{"formula": "AgGaSi₅", "sg": "P4/mmm, #123", "xc": "HISS+SOC", "calculated band gap [eV]": 0.00}
{"formula": "K6OTe2", "sg": "P-3m1", "xc": "DFT-PBEsol", "elastic constant C13 [GPa]": 11.67, "elastic constant C33 [GPa]": 29.88, "elastic constant C44 [GPa]": 10.95, "Poisson's ratio (Hill average)": 0.243, "longitudinal speed of sound in a polycrystal [km/s]": 3.341, "transverse speed of sound in a polycrystal [km/s]": 1.947}